Simulation summary

Compound	Symmetry	Theory	Remark	net magnetization [Bohr magnetons per atom]
La3Y2Si5	C2/m	r2SCAN meta-GGA	-	0.02
Au4MoO4	Pca21	r2SCAN meta-GGA	-	0.00
Ti4Mn6AlGe	P-3m1	r2SCAN meta-GGA	the magnetic order is undecided	0.00
WMo2N6	P1	r2SCAN meta-GGA	-	0.00
IrSbTe	P2_13	r2SCAN+rVV10	-	0.00
Ti5NiN	C2/m	r2SCAN meta-GGA	the magnetic order is undecided	0.05
Cu2IrO4	P-1	r2SCAN meta-GGA	-	0.14
Ti2GeSi	Pmc2_1	r2SCAN meta-GGA	-	0.00